Task: estimate the rMS-RPBEl result for CuPt-ordered In2AsSb (space group R3m) (at 6 GPa).
Answer: density of states within about 0.2 eV of the Fermi level 0.023 states/eV per atom

Task: estimate the LDA result for trigonal tungsten tin sulfide W₂SnS₆ (space group P3m1).
Answer: density of states within about 0.2 eV of the Fermi level 0.086 states/eV per atom

Task: estimate the MS-B86bl result for Zr4SnC2Sb (space group P-6m2) (at 6 GPa).
Answer: density of states within about 0.2 eV of the Fermi level 0.434 states/eV per atom

Task: estimate the PBEsol result for PtNi6Ge (space group P-6m2) (spins ferromagnetic).
Answer: density of states within about 0.2 eV of the Fermi level 1.526 states/eV per atom, spin polarisation near the Fermi level -39.32 % and largest spin moment on one atom 0.300 μB

Q: What does HSE06 give for tetragonal zirconium nickel silicide ZrNi₂Si₂ (space group I4/mmm) (-1% biaxial strain in the (001) plane)?
A: The density of states within about 0.2 eV of the Fermi level is 0.376 states/eV per atom, the energy relative to the unstrained cell is 1.877 meV/atom and the mean in-plane stress, positive in tension is -2.365 GPa.

Task: estimate the PBEsol result for orthorhombic In₃AlN₂Sb₂ (space group Pmm2).
Answer: density of states within about 0.2 eV of the Fermi level 0.317 states/eV per atom

Q: What does r2SCAN give for orthorhombic lutetium copper silicide LuCu₂Si (space group Cmcm) (+2% biaxial strain in the (100) plane)?
A: The density of states within about 0.2 eV of the Fermi level is 0.356 states/eV per atom, the energy relative to the unstrained cell is 5.927 meV/atom and the mean in-plane stress, positive in tension is 3.454 GPa.

Task: estimate the WC result for cubic Pd-In compound Pd₃In (space group Pm-3m) (+3.6% biaxial strain in the (110) plane).
Answer: density of states within about 0.2 eV of the Fermi level 0.840 states/eV per atom and mean Fermi velocity 3.432 10⁵ m/s